Computed values

Q: What does DFT-r2SCAN give for monoclinic Sr2Hg4In2BiSb in Cm?
A: The V/N is 29.0 Å^3/atom.